First-principles data

Compound	Symmetry	Case	Theory	Remark	Result
adsorbate-free Ru (0001) facet	-	Cl atom (bonded to 3 Ru of the surface) of reacted WOCl4 (split into Cl3OW (on Ru) and Cl (on Ru)), adsorption density 0.99 nm⁻²	RPBE ΔSCF on r2SCAN+rVV10 geometries	its lab check passed, but had no case like this; other products may be lower	core-level Cl 2p3/2 binding energy (from the Fermi level, calibrated to one measured line) 198.93 eV
initial intermediate in aqueous-phase Si–Sn bond breaking by HF2⁻ in the SiH2(OH)–SnH3 cluster model of SiGeSn	-	3 further explicit waters, etchant at 1 mol/L, direct path with no adduct; at this point: with the bond broken and a new group on the center	ωB97M-V/SMD//B3LYP-D4	-	intrinsic atomic orbital charge on the central Si 1.43 e; intrinsic atomic orbital charge on the leaving Sn -0.13 e; Si-F Wiberg bond order (new bond) 0.59
gaseous CHClBr2	-	name: dibromochloromethane	r2SCAN-D4//ωB97X-D3(BJ)	this method's mean absolute error is over its lab check's limit	vertical ionization energy 10.07 eV
the gas-phase dissociative electron attachment e⁻ + MoOCl(NMe2) → MoCl(NMe2) + O⁻	-	-	B2GP-PLYP-D3(BJ)//ωB97X-D3(BJ)	not checked against measurements; a ground state's spin is unsure	thermochemical threshold energy at 0 K 5.37 eV
H-covered 3C-SiC(001)-2×1	-	reaction CH3(g) + H* → CH4(g) (abstraction by a radical) at a surface Si atom, cell cross-section 1.52 nm² parallel to the surface	r2SCAN+rVV10	this method missed its lab check on barriers	activation barrier (from the adsorbed state) 0.18 eV; transition-state energy (relative to the separated reactants) 0.04 eV; reverse barrier (from the adsorbed products) 1.08 eV; overall barrier (largest rise from any state to a later one, desorption included) 0.18 eV
gas-phase dissociation TeMe(NHMe) → TeMe + NHMe	-	-	CCSD(T)//ωB97X-D3(BJ)	not checked against measurements	bond dissociation energy at 0 K 1.97 eV
NiBi2	C2/m	r2SCAN structure, axes b < c < a	hybrid DFT (HSE06)	-	product ρλ of resistivity and mean free path (constant mean free path, from the conductivity's mean over directions) 17.1 ×10⁻¹⁶ Ω m²
gaseous GaH3⁺	-	doublet, in loosely held pieces, cation of: gallium trihydride	ωB97X-D3(BJ)	-	harmonic wavenumber (mode 1 of 6 in ascending order) 291 cm-1; harmonic wavenumber (mode 2 of 6 in ascending order) 507 cm-1; harmonic wavenumber (mode 3 of 6 in ascending order) 670 cm-1; harmonic wavenumber (mode 4 of 6 in ascending order) 698 cm-1; harmonic wavenumber (mode 5 of 6 in ascending order) 2134 cm-1; harmonic wavenumber (mode 6 of 6 in ascending order) 2200 cm-1
non-crystalline SiO2 with 4.1 surface OH groups per square nanometer	-	reaction O-[C3H9Si]* + AlCl3 → O-AlCl2* + [C3H9Si]Cl at a full inhibitor layer of (dimethylamino)trimethylsilane (bound by SiMe3(NMe2) + H* → SiC3H9* + C2H7N; 2.8 per nm²), less one molecule per cell,, lateral cell area 1.45 nm², under 10 Pa of gas	transition-state theory on r2SCAN+rVV10	not checked against measurements; one patch of a glass that a learned potential made; the slab has a lower form; with estimated vibrations	log10 of the prefactor of the reaction from the adsorbed state in s⁻¹ (250 °C) 13.1; log10 of the rate constant of the reaction from the adsorbed state in s⁻¹ (250 °C) -2.3
non-crystalline TiO2 with 4.1 surface OH groups per square nanometer	-	reaction O-H* + MoCl5 → O-MoCl4* + HCl at a full inhibitor layer of aniline (bound by aniline + OH* → C6H6N* + H2O; 2.7 per nm²), cell footprint 1.46 nm²	r2SCAN+rVV10	not checked against measurements; one patch of a glass that a learned potential made	reaction energy (from the separated reactants to the separated products) -0.30 eV
a-WO3 surface (4.1 OH nm⁻²) representing the native oxide of tungsten	-	MoO2Cl2 adsorbed, cell footprint 1.46 nm²	r2SCAN+rVV10	not checked against measurements; one patch of a glass that a learned potential made	molecular adsorption energy (negative if bound) -0.76 eV
single N atom on a pristine freestanding 1H-MoS2 monolayer	-	in the landing configuration	rev-vdW-DF2 on r2SCAN+rVV10 geometries	-	net spin moment 1 μB
β-Si3N4(0001) surface with 6.0 NH2 and 6.0 NH groups per nm²	-	etch step (*N)2(*NH)SiF + H2O(g) → (*N)2SiF(OH)···*NH2 (H2O adding across the Si-N back bond (to *NH)), simulation cell with a 1.50 nm² cross-section parallel to the surface	transition-state theory on ωB97M-V//r2SCAN+rVV10 with a CCSD(T) cluster correction	r2SCAN+rVV10 missed its lab check on barriers	log10 of the rate of crossing the barrier in s⁻¹ (from the gas at 1 Torr, per free site, 25 °C) -23.1; log10 of the rate of crossing the barrier in s⁻¹ (from the gas at 1 Torr, per free site, 250 °C) -12.5; log10 of the rate of crossing the barrier in s⁻¹ (from the gas at 1 Torr, per free site, 600 °C) -6.8; log10 of the rate constant of crossing the barrier in s⁻¹ (from the adsorbed state, 25 °C) -19.4; log10 of the rate constant of crossing the barrier in s⁻¹ (from the adsorbed state, 250 °C) -6.4; log10 of the rate constant of crossing the barrier in s⁻¹ (from the adsorbed state, 600 °C) 0.5
the gas-phase dissociative electron attachment e⁻ + PH2(SiH3) → PH2⁻ + SiH3	-	-	r2SCAN-D4//ωB97X-D3(BJ)	not checked against measurements	thermochemical threshold energy at 0 K 1.69 eV
gas-phase reaction Ca(EtCp)2 → Ca(EtCp) + EtCp	-	-	ωB97M-V//PBE0-D3(BJ)	not checked against measurements	bond dissociation enthalpy at 298 K 393.7 kJ/mol; Gibbs energy of reaction at 298 K and 1 bar 336 kJ/mol; Gibbs energy of reaction at 500 K and 1 bar 294 kJ/mol; Gibbs energy of reaction at 700 K and 1 bar 251 kJ/mol
InGaZnO4 in the amorphous state	-	reaction Zn-O + H2O → Zn-OH + H-O of one molecule with one Zn-O bond, at one 2.06 Å bond picked as typical, with the attacked Zn bonded to 5 O, and the leaving O to 1 Ga, 1 Zn and 2 In at angles of 95°, 104° and 125° to the bond	PBE0-D3(BJ) on r2SCAN+rVV10 geometries	a learned potential made the glass; the molecule falls apart with no barrier	computed gap of the cell at Γ (in the product) 3.12 eV
C	Fd-3m, No. 227	Y at a substitutional site, ground-state configuration in each charge state	hybrid DFT (HSE06)	the spin is unsure	transition level above the valence band top at a hydrostatic volume change of -1.5% (+1/0) 1.166 eV; transition level above the valence band top at a hydrostatic volume change of +1.5% (+1/0) 1.149 eV; transition level above the valence band top at -2% biaxial strain in the (001) plane in the most favourable orientation (+1/0) 1.044 eV; transition level above the valence band top at +2% biaxial strain in the (001) plane in the most favourable orientation (+1/0) 0.875 eV; transition level above the valence band top at -1% strain under uniaxial stress along [110] in the most favourable orientation (+1/0) 1.109 eV; transition level above the valence band top at +1% strain under uniaxial stress along [110] in the most favourable orientation (+1/0) 1.086 eV
bixbyite In2O3	Ia-3	Ge on In's site next to N on O's site, charge +1, spin 1/2, on the In site with 6 O at a mean 2.18 Å, about C1 symmetry, nucleus: N with 1 Ge at 1.96 Å and 3 In at 2.21 to 2.50 Å, part of the defect and with the most spin	hybrid DFT (HSE06)	this charge is never the stable one	net p spin on the atom (in its PAW sphere) 0.531 electrons
monoclinic HfO2	P21/c	Cr on Hf's site, with the pure elements as reservoirs	hybrid DFT (HSE06)	a hybrid suits this metal reservoir poorly; not checked against measurements	formation energy with Fermi level at valence band top (charge -2) 12.39 eV
Si	-	H–Fe complex (H(i)–Fe(i)), charge +1, spin 1, about Cs symmetry, nucleus: Si with 1 H at 1.64 Å, 4 Si at 2.36 to 2.55 Å and 1 Fe at 2.44 Å, 2.44 Å from the atom with the most spin	PBEsol on HSE06 geometries	-	net spin on the atom (in its Voronoi cell) -0.021 electrons
In-Ga-Zn oxide (amorphous, 1:3:6 metal atomic ratio)	-	O atom (neighbours Ga at 1.87 Å (which has 3 O), Zn at 1.99 Å (4 O), Zn at 2.07 Å (4 O), In at 2.50 Å (6 O); 1.61 Å from the defect) at an O vacancy (charge +1; the missing O was bonded to 2 Ga and 1 Zn; nearest metals Ga at 1.1 Å, Ga at 2.1 Å, Zn at 2.4 Å, Zn at 3.1 Å and Zn at 3.6 Å)	HSE06 on r2SCAN geometries	a learned potential made the glass; this form is never the stable one in HSE06	net s spin on the atom (in its PAW sphere) 0.005 electrons; net p spin on the atom (in its PAW sphere) 0.080 electrons
Zr(N(CH3)2)2Cp adsorbed on Si-terminated ZrSi2(021) (axes c < a < b)	-	-	rev-vdW-DF2	-	shortest bond from adsorbate Zr to surface Si 2.86 Å; shortest bond from adsorbate Zr to surface Zr 3.39 Å; shortest bond from adsorbate N to surface Zr 2.44 Å; Zr-N bond length within the adsorbate 2.30 Å; longest C-N bond length within the adsorbate 1.48 Å; longest Zr-C bond length within the adsorbate 2.56 Å
amorphous Si3N4 with an amorphous Al2O3 overlayer	-	Al atom (bonded to 1 O at 1.72 Å and 3 N at 1.81 to 1.94 Å; 0.8 Å into the amorphous Si3N4 from the interface) in a stack	r2SCAN ΔSCF on HSE06 geometries	atoms' shifts narrowly missed their lab check; one small model of the interface; the frozen core made Al's shifts 12% off in test molecules; the band offset between the layers probably has the wrong sign	core-level Al 2p binding-energy shift (relative to the mean line inside the amorphous Al2O3) -1.71 eV
initially unpassivated silver (111) surface with chlorine adsorbed to an areal density of 13.9 atoms/nm²	-	reaction Cl(g) → Cl(surface), simulation cell with a 0.86 nm² cross-section parallel to the surface	RPBE//r2SCAN+rVV10	r2SCAN+rVV10 missed its lab check; a rebuilt layer, which a real surface needn't reach	mean reaction energy (from zero up to this coverage) -2.20 eV
GaAs	-	Ga antisite on the As site, charge +1, spin 3/2, about Td symmetry, nucleus: Ga with 4 As at 2.45 to 2.46 Å, 4.72 Å from the atom with the most spin, mean of 12 alike	r2SCAN on HSE06 geometries	the ground state is unsure	net spin on the atom (in its Voronoi cell) -0.002 electrons
interface model of monoclinic HfO2(001) on a-SiO2	-	O atom (bonded to 1 H at 0.97 Å and 2 Hf at 2.12 to 2.15 Å; bonded to the added H; 0.6 Å into the monoclinic HfO2 from the interface) at an O vacancy with added 2 H (charge +2; 0.9 Å into the monoclinic HfO2 from the interface) in a stack	r2SCAN ΔSCF on HSE06 geometries	atoms' shifts narrowly missed their lab check; one small model of the interface	core-level O 1s binding-energy shift (relative to the mean line inside the monoclinic HfO2 without the defect) 2.41 eV
gas-phase ligand exchange Rh(CH2CHCHCH2)Cp + AlH3 → RhH(CH2CHCHCH2) + AlH2Cp	-	-	PW6B95-D3(BJ)//ωB97X-D3(BJ)	not checked against measurements; one step's saddle wasn't found in DFT	transition-state enthalpy at 298 K (relative to the separated reactants, singlet path, step 1 of 2) 10.3 kJ/mol
uncovered, distorted (100) face of TaN in its cubic phase	-	C atom (in C4F2; bonded to 2 C, and to Ta of the surface) of reacted hexafluorobutadiene (split into C4F2 (on N and Ta) and 4 × F (on Ta)), adsorption density 0.65 nm⁻²	RPBE ΔSCF on r2SCAN+rVV10 geometries	its lab check passed, but had no case like this; the thin slab distorts; the surface is metastable, as it has a lower form; the slab is probably too thin, so it may be 0.4 eV off; other products may be lower	core-level C 1s binding energy (from the Fermi level, calibrated to one measured line) 283.13 eV
germanium-doped wurtzite Al0.67Sc0.33N (12.5% of the cation sites) with 4.17% compensating cation vacancies	-	zero stress, one Al24Sc16Ge6N48 special quasirandom structure (SQS)	hybrid DFT (HSE06)	not checked against measurements	lattice constant a 3.274 Å; lattice constant c 5.020 Å
Ge–Cl bond-breaking reaction of Ge(OH)3-Cl with H3PO4 in water	-	3 extra explicit H2O, [etchant] = 1 M, associative pathway	r2SCAN-D4/SMD//B3LYP-D4	this method missed its lab check; the change with temperature is unreliable	log10 of the Eyring rate per bond in s⁻¹ (80 °C, 1 mol/L of etchant) 8.1; log10 of the Eyring rate per bond in s⁻¹ (160 °C, 1 mol/L of etchant) 7.0
ScAl7N8	Cm, No. 8	As atom occupying a N lattice site, ordered alloy, Wyckoff position 2a, coordinated by 4 Al at an average distance of 1.94 Å	DFT (r2SCAN)	-	distance from the As atom to its nearest neighbour, Al (charge 0) 2.27 Å; displacement of the As atom from the lattice site (charge 0) 0.06 Å
the Pt adatom on Pt-terminated I4/mmm Pt2Si(101)	-	ideal cut, lowest-energy termination	PBEsol + transition-state theory with r2SCAN vibrations	the same calculation in r2SCAN missed its lab check on pure metals' adatoms; this ideal face wouldn't be stable in equilibrium	log10 of the defect's own diffusion coefficient in cm²/s at 300 °C (across [010]) -7.4; log10 of the surface mass-transport diffusivity δD in cm³/s at 100 °C (across [010], stoichiometric crystal) -37.0; log10 of the surface mass-transport diffusivity δD in cm³/s at 300 °C (across [010], stoichiometric crystal) -27.3; log10 of the surface mass-transport diffusivity δD in cm³/s at 400 °C (across [010], stoichiometric crystal) -24.6